rhombohedral TaSiC$_{2}$ (space group R3m) by MS2 → density of states within about 0.4 eV of the Fermi level 0.338 states/eV per atom